Simulation summary

r2SCAN meta-GGA run on Ca1 O6 Sn2 Sr1 in Fm-3m, No. 225 finished: a = 8.091 angstrom, crystal density = 5.782 g/cm³, average nearest-neighbor distance = 2.190 angstrom, shortest Ca–neighbor distance in the first coordination shell = 2.861 angstrom, longest Ca–X distance (X = first-shell neighbor) = 2.861 angstrom